Simulation summary

Pca2₁ HfO2 with 3.12% Mg on cation sites, compensated by vacancies on 1.56% of O sites, (001)-oriented film at +2% biaxial strain, single Hf31MgO63 special quasirandom structure by r2SCAN+rVV10 → ρ 10.003 g/cm3, effective infrared-active mode frequency 286 cm⁻¹
monoclinic (P21/c) HfO2 with Zr on 75% of the cation sites, with the dopants filling adjacent cation planes in turn, normal to the polar phase's b axis, stress-free, Zr24Hf8O64 cell by r2SCAN+rVV10 → ρ 6.916 g/cm3, effective infrared-active mode frequency 349 cm⁻¹
solid Al(C5H6ClO2)3 (C5H6ClO2 has SMILES CC(=O)C(Cl)=C(C)[O-]), molecular crystal, sp. gr. C2/c, Z(primitive) = 2 by rev-vdW-DF2 → ρ 1.565 g/cm3, length of the crystallographic unique axis 9.830 Å
Al2Sc (amorphous), quenched from the melt by PBEsol (remark: a learned potential made the glass) → ρ 2.93 g/cm3, volume change from the Fd-3m crystal with as many atoms (uncertain by 0.5 points or more) 4.9 %
NiAl in Pm-3m, antisite disorder, long-range order parameter 0.51, where 1 is ordered and 0 random by PBEsol (remark: a cell changed shape, which a film might not allow) → mass density 5.84 g/cm3, ΔV/V0 vs. the defect-free crystal with equal site count (uncertainty ≥ 0.5 percentage points) 4.4 %
wurtzite GaN with Lu on 16.7% of the cation sites, (0001) film at -1% biaxial strain, one quasi-random Ga40Lu8N48 cell by r2SCAN+rVV10 → ρ 7.052 g/cm3, effective polar phonon frequency for E ⊥ c 544 cm⁻¹, c-axis effective polar phonon wavenumber 500 cm⁻¹
Al3Sc (scandium trialuminide) in Pm-3m, randomly distributed substitutional Sc on Al sites, 2.9 defects per 100 lattice sites, i.e. 4% of the Al sublattice by PBEsol → mass density 3.09 g/cm3, ΔV/V0 vs. the defect-free crystal with equal site count (uncertainty ≥ 0.5 percentage points) 1.5 %
wurtzite GaN with Be on 16.7% of the cation sites and Ti on 16.7% of the cation sites, stress-free, one quasi-random Ga32Be8Ti8N48 cell by r2SCAN+rVV10 → ρ 5.362 g/cm3, effective polar phonon frequency for E ⊥ c 550 cm⁻¹, c-axis effective polar phonon wavenumber 498 cm⁻¹
TiN (titanium nitride) in Fm-3m, randomly distributed substitutional C on N sites, 5.8 defects per 100 lattice sites, i.e. 12% of the N sublattice by PBEsol → mass density 5.45 g/cm3, ΔV/V0 vs. the defect-free crystal with equal site count (uncertainty ≥ 0.5 percentage points) 0.7 %
Al3Zr (amorphous), quenched from the melt by PBEsol (remark: a learned potential made the glass) → ρ 4.01 g/cm3, volume change from the I4/mmm crystal with as many atoms (uncertain by 0.5 points or more) 4.4 %
hexagonal wurtzite AlN, (0001) growth plane, -3% biaxial strain by r2SCAN+rVV10 → ρ 3.434 g/cm3, effective polar phonon frequency for E ⊥ c 729 cm⁻¹, c-axis effective polar phonon wavenumber 667 cm⁻¹
w-AlN:Sc with Sc at 33.3% of cation sites, (0001)-oriented film at 0% biaxial strain, single Al32Sc16N48 special quasirandom structure by r2SCAN+rVV10 → ρ 3.390 g/cm3, effective polar phonon frequency for E ⊥ c 614 cm⁻¹, c-axis effective polar phonon wavenumber 494 cm⁻¹
wurtzite AlN with Cr on 4.17% of the cation sites, stress-free, one quasi-random Al46Cr2N48 cell by r2SCAN+rVV10 → ρ 3.347 g/cm3, effective polar phonon frequency for E ⊥ c 672 cm⁻¹, c-axis effective polar phonon wavenumber 614 cm⁻¹
P42/nmc-phase Hf0.5Zr0.5O2 with 3.12% La and 3.12% Ga cation substitution, compensated by vacancies on 1.56% of the O sites, zero external stress, random alloy modelled by one Hf15Zr15LaGaO63 SQS by r2SCAN+rVV10 → ρ 8.146 g/cm3
MoSi2 in I4/mmm, randomly placed Mo atoms on Si sites, 5.8 per 100 lattice sites, or 9% of the Si sites by PBEsol → mass density 6.68 g/cm3, ΔV/V0 vs. the defect-free crystal with equal site count (uncertainty ≥ 0.5 percentage points) 2.3 %
polar Pca2₁ Hf0.5Zr0.5O2 with cation-site fractions of 12.5% Lu and 12.5% Ta, zero external stress, random alloy modelled by one Hf12Zr12Lu4Ta4O64 SQS by r2SCAN+rVV10 → ρ 8.794 g/cm3, effective infrared-active mode frequency 303 cm⁻¹